Computed values

stannite-type Cu2HgGeS4 was studied in HSE06, where its computed band gap equals 1.09 eV. When Cu2HgGeS4 (high-temperature orthorhombic, Pmn21) is measured, the band gap is 1.6 eV.

Within HSE06, trigonal Li8ZrW6N12 in P-31m, trigonal is found to have a computed band gap of 1.05 eV.

Within r2SCAN+rVV10, tetragonal GaAlSb2 in P-4m2, tetragonal is found to have a computed band gap of 0.74 eV.

trigonal Ag2TiS3 in P31m, trigonal was studied in r2SCAN+rVV10, where its computed band gap equals 0.77 eV.

monoclinic IrSiAs3 in Pc, monoclinic was studied in r²SCAN, where its computed band gap equals 0.46 eV.

Within HSE06, MnGeO4 in Cmmm is found to have a computed band gap of 2.47 eV.

monoclinic Pb2BiAuS4 in Cm, monoclinic was studied in HSE06, where its computed band gap equals 1.21 eV.

rhombohedral IrAlSi6 in R-3, rhombohedral was studied in HSE06, where its computed band gap equals 0.00 eV.

Within HSE06, cubic Cu2S in Pn-3m, cubic is found to have a computed band gap of 2.60 eV. When Cu2S (γ) is measured, the band gap is 1.21 eV (300 K, bulk sample, transmission and reflection).

Within DD-RSH-CAM with spin-orbit coupling, CaGeO3 perovskite in Pnma, orthorhombic is found to have a computed band gap of 5.13 eV.

Within HSE06, tetragonal Ge3SiS8 in P-4m2, tetragonal is found to have a computed band gap of 2.43 eV.

orthorhombic CaAgVO4 in Pnma, orthorhombic was studied in HSE06, where its computed band gap equals 3.74 eV.